DFT results

intermetallic TiTaAgAl3 [Amm2], (010) surface, 4.0 Å thin film; DFT (PBE); WF: 3.98 eV
ZnSe (zinc monoselenide), (110) surface, 4.1 Å thin film; DFT (PBE); VBM depth below vacuum: 5.83 eV [observed: ionisation energy 6.82 eV ((110) face, photothreshold)]